First-principles data

DFT (r2SCAN) run on a-InGaZnO4 model prepared by cooling at 270 K/ps, O atom (bonded to 2 In, 1 Ga and 1 Zn at 1.84 to 2.32 Å), defect-free, quenched sample 2 (remark: such values missed their lab check; a learned potential made the glass; the sign means little, as η is near 1) finished: ¹⁷O NMR quadrupolar coupling parameter C_Q = 3.56 MHz, electric field gradient asymmetry parameter = 0.92